{"formula": "Y2Mn3FeSi4", "sg": "No. 115", "case": "+1.5% shear strain between [001] and [110]", "xc": "GGA-PBEsol", "magnetic moment [μB/atom]": 0.6}
{"formula": "andalusite (Al2SiO5)", "case": "at 16 GPa", "xc": "r²SCAN", "m_e* [m_0]": 0.50}
{"formula": "Sn4S5Te3", "sg": "P3m1", "case": "-2% uniaxial strain along [1-100]", "xc": "rev-vdW-DF2", "density of states within about 0.4 eV of the Fermi energy [states/eV per atom]": 0.372, "strain energy [meV/atom]": 2.103, "uniaxial stress σ (positive in tension) [GPa]": -1.190}
{"formula": "monoclinic Ga2Se3", "case": "-0.5% uniaxial strain along [010]", "xc": "HSE", "maximum first-shell Ga–neighbour separation r_max [Å]": 2.472, "average strain perpendicular to the loading direction [%]": 0.091}
{"formula": "Ge5Si2", "sg": "R3m", "case": "at 6 GPa", "xc": "HSE", "calculated min. direct gap [eV]": 1.405}
{"formula": "Hf2W7", "sg": "No. 164", "xc": "r2SCAN+rVV10", "calculated band gap [eV]": 0.0}
{"formula": "Cs2YBiS4", "sg": "P2/m", "xc": "GGA-PBEsol", "transverse elastic wave velocity in the polycrystal [km/s]": 2.241, "Debye temperature derived from elastic moduli [K]": 241.8}
{"formula": "KZnInCl6", "sg": "P312", "xc": "HSE", "m_e* [m_0]": 0.63}
{"formula": "Li3ZnSc8Ni4", "sg": "No. 139", "xc": "r²SCAN", "cell length a [Å]": 6.405, "unit cell dimension c [Å]": 14.04, "crystal density [g/cm^3]": 3.924, "avg. NN distance r_NN [Å]": 2.793}
{"formula": "PdCu2Al3", "sg": "No. 123", "xc": "r²SCAN", "density of states within about 0.2 eV of the Fermi energy [states/eV per atom]": 0.219}
{"formula": "Hf15Ru", "sg": "No. 221", "xc": "r²SCAN", "average volume per atom [Å³ per atom]": 21}
{"formula": "La2PdNiSb2", "sg": "No. 187", "xc": "HSE", "bulk modulus [GPa]": 86}